Calculated properties

cubic spinel ZnGa2O4
functional: r2SCAN, without spin-orbit coupling, over all directions
average electron effective mass: 0.27 m_0

Ce2SnO2 [I4/mmm]
functional: r2SCAN meta-GGA
maximum atomic magnetic moment μ_max: 0.71 Bohr magnetons
μ_0M_s: 0.00 T
magnitude of the spin polarization at the Fermi level: 0.00 %
energy gain of the FM state over the most stable alternative spin configuration: -14 meV per magnetic atom

monoclinic K2Ag4S3 [C2/m]
functional: r2SCANh
theoretical minimum direct energy gap: 0.94 eV
theoretical Eg^SOC: 0.93 eV
density ρ: 4.88 g cm⁻³
ΔE vs. competing phases: -10 meV atom⁻¹

triclinic Ca2V2O7 [P-1]
functional: r2SCAN meta-GGA
separation between the self-trapped electron level and the bottom of the conduction band: 1.80 eV
stabilization energy due to electron self-trapping: 0.86 eV
self-trapping energy of a metal- or metalloid-centered electron polaron: 0.86 eV

Sc5SbTe5 [Cm]
functional: r2SCAN meta-GGA
magnetic moment per atom: 0.0 μB per atom

cubic MnCo (110) surface [Pm-3m]
functional: r2SCAN meta-GGA
work function: 4.3 eV

triclinic Mg7GaV8O16 [P-1]
functional: r2SCAN meta-GGA
volume per atom: 10 Å³ per atom

Li6V2O7 [C2/c], (010) surface
functional: r2SCAN meta-GGA
remark: on (010), nearest to Li and O
dissociative adsorption barrier of gas-phase H2 (r2SCAN): 0.11 eV
dissociation barrier of adsorbed H2 (r2SCAN): 0.23 eV
ETS for H2 dissociation in r2SCAN: 0.11 eV

orthorhombic Co2As2O5 [Pccn]
functional: r2SCAN+U
remark: the magnetic order is undecided
magnetic moment per atom: 0.0 μB per atom

V4CrRu [Cmmm]
functional: r2SCAN meta-GGA
rigidity modulus: 109 GPa
elastic modulus: 284 GPa

rhombohedral ZnTiF6 [R-3]
functional: r2SCAN meta-GGA
density ρ: 3.66 g cm⁻³
ΔE vs. competing phases: -48 meV atom⁻¹
atomisation energy per atom: 4.69 eV/atom

Ba2Ag5Sn3 [Ibam], (011) surface
functional: r2SCAN+rVV10
work function: 3.5 eV